Q: What does HSE06 hybrid DFT give for interstitial C in monoclinic HfO2 in P21/c (charge -1, spin 1/2, about C1 symmetry, nucleus: Hf with 7 O at 2.11 to 2.31 Å and 1 C at 2.17 Å, 2.17 Å from the atom with the most spin) (remark: this charge is never the stable one)?
A: The net spin on the atom (in its Voronoi cell) is 0.021 electrons, the net p spin on the atom (in its PAW sphere) is 0.001 electrons and the net d spin on the atom (in its PAW sphere) is 0.013 electrons.

Task: estimate the harmonic transition-state theory on rev-vdW-DF2 result for the reaction TiCp(NH)Cl* → TiCp(NH)* + Cl* on N/Ti-terminated TiN(100) (remark: this method missed its lab check on barriers).
Answer: log10 of the forward rate constant in s⁻¹ (200 °C) 1.7, log10 of the forward rate constant in s⁻¹ (300 °C) 3.7, log10 of the forward rate constant in s⁻¹ (400 °C) 5.1 and log10 of the backward rate constant in s⁻¹ (300 °C, per site at unit coverages) 10.3

Q: What does HSE06-D3(BJ)//r2SCAN+rVV10 give for bis(cyclopentadienyl)cobalt adsorbed on amorphous Al2O3 surface with an OH density of 7.2 nm⁻² (A = 1.11 nm² per cell) (remark: not checked against measurements; one patch of a glass that a learned potential made; the slab has a lower form)?
A: The molecular adsorption energy (negative if bound) is -0.94 eV.

Q: What does rev-vdW-DF2 give for an adlayer of atomic I on Pt(111) (1.29 nm² cell)?
A: The work function (5.4 per nm²) is 4.80 eV, the mean Bader charge per adsorbate (5.4 per nm²) is 0.04 e, the work function (6.2 per nm²) is 4.89 eV, the mean Bader charge per adsorbate (6.2 per nm²) is 0.03 e, the work function (7.0 per nm²) is 5.02 eV and the mean Bader charge per adsorbate (7.0 per nm²) is 0.03 e.